Calculated properties

compound  symmetry  case  theory  remark  result
MnRh2Al3  P4/mmm  +3% equibiaxial strain in (110)  HSE06 hybrid DFT  doubtful: the cells may be in different spin or electronic states, so their differences needn't come from the stated change  magnetization M 0.57 μ_B/atom
HfV3CN3  Amm2  -  TM  -  density of electronic states g(E) within roughly 0.2 eV on either side of the Fermi level 0.531 states/eV per atom
Ag2HgSnSSe3  Cm  -  GGA-PBEsol  -  Voigt–Reuss–Hill shear modulus 13.85 GPa; isotropic Young's modulus in the Voigt–Reuss–Hill (VRH) scheme 38.28 GPa; Poisson's ratio from the Hill-averaged bulk and shear moduli 0.382; longitudinal sound velocity v_l (polycrystalline) 3.387 km s⁻¹; transverse acoustic velocity v_T in polycrystalline form 1.481 km s⁻¹; Debye characteristic temperature from elastic data 167.2 K
LiAuTe  P63mc  -  mBEEF  -  volume per atom 21.5 A^3/atom